DFT results

Formula, Space group, System, Theory, Remark, Energy relative to the P21/m order with 50% unlike pairs [meV/atom]
TiHfSe4, P2_1/m, "ordered, space group P21/m, 25% unlike pairs", PBEsol+SOC, doubtful: it includes the strain energy of another functional's geometry, -5.055